DFT results

* NaHf3N4 (space group C2/m), (201) facet: DFT-r2SCAN work function 1.66 eV
* Ni2TiSi (space group Fm-3m), (311) facet, without spin polarization: DFT-r2SCAN work function 4.06 eV
* Ni3B (space group Pnma), (031) facet, without spin polarization: DFT-PBEsol work function 5.21 eV
* Zr3NiGe3 (space group C2/m), (001) facet, without spin polarization: DFT-r2SCAN work function 3.85 eV
* Fe5Co2 (space group R-3m), (10-17) surface: DFT-r2SCAN work function 4.92 eV
* Zr6RuO (space group P-1), (11-1) facet: DFT-r2SCAN work function 4.01 eV
* MgIrSi (space group Pnma), (112) facet: DFT-r2SCAN work function 4.33 eV
* HfTi4N4 (space group C2/m), (201) facet: DFT-r2SCAN work function 3.05 eV
* Sc5AsSe4 (space group Immm), (010) facet: DFT-r2SCAN work function 3.12 eV
* CdSn2As2 (space group I41/amd), (112) facet: r2SCAN+rVV10 work function 4.91 eV
* La2SnTe (space group C2/c), (001) facet: r2SCAN+rVV10 work function 3.63 eV
* Y3C2 (space group P-3m1), (0001) surface: r2SCAN+rVV10 work function 3.67 eV